Computed values

## rhombohedral InCdSbTe (space group R3m, rhombohedral), substitutional As on the Sb site, substituted fraction x = 1/7
DFT-LDA results
remark: doubtful: it includes the strain energy of another functional's geometry
substitution energy: -0.2 eV

## monoclinic HgCd4S3Te2 (space group Cm, monoclinic), substitutional P on the Te site (site 1 of 2), substituted fraction x = 1/6
OFR2 results
remark: doubtful: it includes the strain energy of another functional's geometry
substitution energy: 1.2 eV

## zircon VLuO4, substitutional Zn on the vanadium site, substituted fraction x = 1/6
r2SCAN+rVV10 results
substitution energy: 10.8 eV

## monoclinic Cd2Pb4Se3Te3 (space group Cm, monoclinic), substitutional Ga on the Pb site (site 2 of 4), substituted fraction x = 1/12
HSE results
remark: doubtful: it includes the strain energy of another functional's geometry
substitution energy: 0.8 eV

## tetragonal BiZrSc (space group I4/mmm, tetragonal), substitutional Nb on the Zr site, substituted fraction x = 1/10
BEEF-vdW results
remark: doubtful: it includes the strain energy of another functional's geometry
substitution energy: 0.5 eV

## tetragonal Ni2CoMoSi5 (space group I-4m2, tetragonal), substitutional Ti on the Mo site, substituted fraction x = 1/5
PET-OMAD-S (machine-learned potential) results
substitution energy: -1.8 eV

## 2H-SnS2 (space group P-3m1, trigonal), substitutional As on the S site, substituted fraction x = 1/18
HSE06+D3(BJ) results
remark: doubtful: it includes the strain energy of another functional's geometry
substitution energy: 2.5 eV

## alpha-Al2O3 (space group R-3c, rhombohedral), substitutional Au on the Al site, substituted fraction x = 1/16
HSE results
remark: doubtful: it includes the strain energy of another functional's geometry
substitution energy: 11.1 eV

## tetragonal TiCuAg2S4 (space group I-42m, tetragonal), substitutional Sc on the Ti site, substituted fraction x = 1/4
r²SCAN results
substitution energy: 0.1 eV

## rhombohedral AlCo4Mn2Ge (space group R-3m, rhombohedral), substitutional Cd on the Mn site, substituted fraction x = 1/8
WC results
remark: doubtful: it includes the strain energy of another functional's geometry
substitution energy: 2.2 eV

## B2 AlPd (space group Pm-3m, cubic), substitutional Ge on the Pd site, substituted fraction x = 1/16
GGA-PBEsol results
remark: doubtful
substitution energy: 2.3 eV

## BaInBi4 (space group F-43m), Mg substituting for In, 1 in 4
DFT-LDA results
remark: doubtful: it includes the strain energy of another functional's geometry
substitution energy: 0.2 eV

## Hf2TiSiO8 (space group I-4m2), Sc substituting for Ti, 1 in 4
GGA-PBEsol results
substitution energy: 2.7 eV

## cubic ordered W0.375Mo0.625 (space group Im-3m, cubic), substitutional Pb on the Mo site (next to 8 Mo), substituted fraction x = 1/20
rev-vdW-DF2 results
remark: doubtful: it includes the strain energy of another functional's geometry
substitution energy: 2.3 eV

## PbCdSn2Se4 (space group P-1), Sb substituting for Pb, 1 in 4
HSE results
substitution energy: 1.6 eV

## monoclinic TiS3 (space group P21/m, monoclinic), substitutional Pt on the S site (site 1 of 3), substituted fraction x = 1/24
SG4 results
remark: doubtful: it includes the strain energy of another functional's geometry
substitution energy: 1.1 eV

## tetragonal AlFeMnMo (space group P4mm, tetragonal), substitutional Cu on the Mn site, substituted fraction x = 1/8
GGA-PBEsol results
substitution energy: 0.7 eV

## monoclinic ordered GeS0.25Se0.75 (space group Pc, monoclinic), substitutional Cl on the Se site (site 2 of 3), substituted fraction x = 1/12
r²SCAN results
remark: doubtful: it includes the strain energy of another functional's geometry
substitution energy: 0.5 eV

## cubic Cu3AsS4 (space group P-43m, cubic), substitutional Sc on the As site, substituted fraction x = 1/4
GGA-PBEsol results
substitution energy: -3.7 eV

## TaWMo2Se8 (space group Imm2), Sc substituting for Mo, 1 in 4
HSE06+D3(BJ) results
remark: doubtful: it includes the strain energy of another functional's geometry
substitution energy: 0.0 eV

## anti-CdI2-type Ti2O (space group P-3m1), As substituting for Ti, 1 in 18
GGA-PBEsol results
substitution energy: 1.0 eV

## tetragonal ScY2Te2 (space group P4/mbm, tetragonal), substitutional Hf on the Y site, substituted fraction x = 1/12
HSE results
substitution energy: 1.6 eV

## Ti4InC2P (space group P-6m2), Sc substituting for Ti (site 2 of 2), 1 in 16
GGA-PBEsol results
substitution energy: 0.5 eV

## tetragonal CuZr2S4 (space group I41/amd, tetragonal), substitutional Au on the Cu site, substituted fraction x = 1/4
GGA-PBEsol results
substitution energy: 1.0 eV

## MgCd4Hg3S8 (space group P3m1), Al substituting for Hg (site 3 of 3), 1 in 9
r²SCAN results
substitution energy: -1.8 eV

## lacunar spinel AlV4S8 (space group F-43m, cubic), substitutional Se on the S site (4-fold site), substituted fraction x = 1/16
r²SCAN results
substitution energy: -1.2 eV

## orthorhombic Co3RuSr2Ge4 (space group C222, orthorhombic), substitutional Ir on the Co site (site 2 of 3), substituted fraction x = 1/9
HSE results
substitution energy: -1.5 eV

## FeAl6 (space group Cmcm), Zn substituting for Al (site 2 of 3), 1 in 24
PET-OMat-S (machine-learned potential) results
substitution energy: 0.0 eV

## majindeite (Mo3Mg2O8), substitutional Ag on the Mo site, substituted fraction x = 1/6
r²SCAN results
remark: doubtful: this method may have relaxed the cell to another structure than the given one
substitution energy: 5.3 eV

## rock-salt SnTe (space group Fm-3m), Cr substituting for Sn, 1 in 16
DFT-LDA results
remark: doubtful: it includes the strain energy of another functional's geometry
substitution energy: 1.8 eV

## tetragonal Nb5Ba2O9 (space group P4/mmm, tetragonal), substitutional Cs on the Ba site, substituted fraction x = 1/4
r²SCAN results
substitution energy: 2.5 eV

## α-SnO (space group P4/nmm), Co substituting for Sn, 1 in 16
rVV10 results
remark: doubtful: the run may have ended in a false, metastable or unconverged electronic or spin state
substitution energy: 1.9 eV